First-principles data

When Cd_Cu in hexagonal BaBiCu (P-6m2) (1 in 8) is calculated with DFT-HSE06, the substitution energy E_sub is 0.34 eV.

We ran DFT-HSE06 on a (001) film of Au5Zn2Ga2 (about 10 Å thick (on the ordered crystal's own axes), with Cu for the outermost Au) and found that its computed band gap is 0.00 eV.

When monoclinic S2SbSc4Te2 (C2/m) is calculated with DFT-r2SCAN, the mean bond length at the Te site for 4-fold coordination is 2.904 Å and the mean bond length at the S site for 4-fold coordination is 2.652 Å.

When O_N (next to 4 Cr, 1 Mo and 1 Ta) in tetragonal CrMo2N2Ta (P4mm) (1 in 8) is calculated with DFT-PBEsol, the density of states within about 0.4 eV of the Fermi energy is 0.486 states/eV per atom, the spin polarisation of the electronic states near the Fermi level is 26.53 %, the net magnetic moment of the simulation cell (spin only) is 7.214 μB and the largest single-site spin moment (m_max) is 1.911 μB.

We ran vdW-DF3-opt1 on the (010) surface of SrCaGa2 (Amm2) (8.2 Å film) and found that its density of states within about 0.2 eV of the Fermi energy is 0.661 states/eV per atom.

We ran DFT-HSE06 on Be substituting for Ni (14-fold site) in Ni2Ge (P63/mmc) (1 in 24) and found that its density of states within about 0.4 eV of the Fermi energy is 0.352 states/eV per atom.

We ran DFT-HSE06 on Va_C^× (next to 3 Nb and 3 Ta) in triclinic C6Nb2Ta3Ti (P-1) (24-atom cell) and found that its density of states within about 0.4 eV of the Fermi energy is 0.267 states/eV per atom.

We ran DFT-r2SCAN on a (10-10)-oriented surface of rhombohedral Mo7Ta (R-3m) (6.4 Å film) and found that its work function Φ is 4.02 eV.